compound, symmetry, system, theory, remark, result
PtS10Sn2Zr2, P-3m1, at 1.5 GPa, HSE06+D3(BJ), -, lowest optical phonon at the zone centre (negative if imaginary) 22.83 cm⁻¹
BiS2Ti, P-6m2, +1.8% shear strain between [11-20] and [0001], r2SCAN, -, lowest optical phonon at the zone centre (negative if imaginary) 45.81 cm⁻¹
InRuZr2, P4/mmm, -, vdW-DF2, -, lowest optical phonon at the zone centre (negative if imaginary) 68.04 cm⁻¹
AuPt, P-6m2, -, r2SCAN, -, lowest optical phonon at the zone centre (negative if imaginary) 105.1 cm⁻¹
IrTi5, Cmmm, -, r2SCAN, -, lowest optical phonon at the zone centre (negative if imaginary) 98.31 cm⁻¹
Al7As2Sb5, R3m, -2% uniaxial strain along [11-20], r2SCAN, -, lowest optical phonon at the zone centre (negative if imaginary) 32.59 cm⁻¹
AgBrI3Na3, Pm-3m, -, PBEsol, -, lowest optical phonon at the zone centre (negative if imaginary) 20.22 cm⁻¹; mean electronic relative permittivity 4.492; long-wavelength refractive index (mean over directions) 2.119; birefringence (extraordinary less ordinary index) 0.000
Si2Sr, P6_3mc, -, PBEsol, -, lowest optical phonon at the zone centre (negative if imaginary) 80.25 cm⁻¹; resistivity from phonons at 300 K (in the basal plane) 26.15 μΩ cm; resistivity from phonons at 300 K (along c) 28.28 μΩ cm; electron-phonon coupling constant λ 0.136; electrons' mean free path at 300 K 21.36 nm
IrPTe, Pmn2_1, -, r2SCAN, -, lowest optical phonon at the zone centre (negative if imaginary) 104.4 cm⁻¹; mean lattice thermal conductivity at 300 K 42.45 W/(m K); mean lattice thermal conductivity at 300 K with a single isotope of each element 45.43 W/(m K)
CoFe7, Fm-3m, -, r2SCAN, doubtful, lowest optical phonon at the zone centre (negative if imaginary) 98.93 cm⁻¹
Al3As6GaIn2, C222, -, PBEsol, -, lowest optical phonon at the zone centre (negative if imaginary) 56.03 cm⁻¹; mean lattice thermal conductivity at 300 K 16.82 W/(m K); mean lattice thermal conductivity at 300 K with a single isotope of each element 16.88 W/(m K)
ordered Cs0.25Rb0.5Na0.25F, Imm2, -, r²SCAN+D3(BJ), -, lowest optical phonon at the zone centre (negative if imaginary) 21.14 cm⁻¹; mean electronic relative permittivity 2.091; long-wavelength refractive index (mean over directions) 1.446
CsF4PdRb, Pmmm, -, N12, -, lowest optical phonon at the zone centre (negative if imaginary) 33.86 cm⁻¹
Mg2Cu3P, R-3m, -, PBEsol, -, lowest optical phonon at the zone centre (negative if imaginary) 108.0 cm⁻¹
BeS4TeZn4, R3m, -, PBEsol, -, lowest optical phonon at the zone centre (negative if imaginary) 35.04 cm⁻¹
Pd2Sb2YZr, P-3m1, -, MACE-MPA-0 (machine-learned potential), -, lowest optical phonon at the zone centre (negative if imaginary) 44.30 cm⁻¹